DFT results

ThCr2Si2-type SrCo2Si2 [No. 139]; DFT-r2SCAN; electronic density of states at the Fermi level N(EF): 0.32 per eV per atom
Rb4Pu3O10 [No. 14]; r²SCAN+U; O 2p electron count per atom (filled states): 4.6; band center ε_2p − E_VBM of occupied O states: -3.19 eV